Calculated properties

GGA-PBE run on wurtzite-derived ZnSiN2 finished: computed bandgap = 3.23 eV
GGA-PBEsol run on Sn3Ge [P-4m2], neutral native Sn interstitial, Ge-rich chemical potentials, 32 atoms per supercell, biaxial ε_∥ = -1.6% in (001) finished: formation enthalpy = 1.81 eV
GGA-PBE run on (10-10)-oriented MgSiP2 surface [R-3m], d_slab = 7.1 Å finished: avg. NN distance r_NN = 2.385 Å, height difference between the highest and lowest nuclei in the film = 6.815 Å, shortest interatomic distance d_min = 2.231 Å
PET-MAD-S 1.6 (machine-learned potential) run on SnGeSi6 [P-42m], neutral Ge-site vacancy, 32-atom simulation cell, with respect to the elemental phases finished: formation enthalpy = 2.94 eV
PBE+rVV10L run on (001)-oriented MgZr2O5 surface [Cmcm], d_slab = 15.6 Å finished: VBM depth below vacuum = 5.37 eV
r²SCAN run on NaZnAs [P4/nmm], neutral Zn-site vacancy, periodic cell with 24 atoms (remark: doubtful) finished: total spin magnetic moment of the cell = 0.222 μ_B, highest spin magnetic moment among all atomic sites = 0.023 μ_B
PBE+D3(BJ) run on SnGeS2Se2 [Pm], sheet, 3 layers (remark: doubtful) finished: VBM depth below vacuum = 5.47 eV
PW91 run on La2Al2I [P6_3/mmc], neutral La-site vacancy, 30-atom simulation cell, with respect to the elemental phases (remark: doubtful: it includes the strain energy of another functional's geometry) finished: formation enthalpy = 2.46 eV
BLYP run on NbS [P-6m2] finished: density of electronic states g(E) within roughly 0.4 eV on either side of the Fermi level = 0.684 states/eV per atom
HSE06@PBE run on SnPbS2, (110) thin film, film thickness ~12 Å, {100}-oriented with respect to the parent cubic axes, Mg in place of the outermost Pb finished: computed bandgap = 1.45 eV
DFT-LDA run on sudburyite (PdSb), (10-10) face, d_slab = 14.1 Å finished: work function Φ = 4.83 eV
r²SCAN run on ZrSeTe [P3m1], 2D sheet, layer number N = 1 finished: work function Φ = 4.93 eV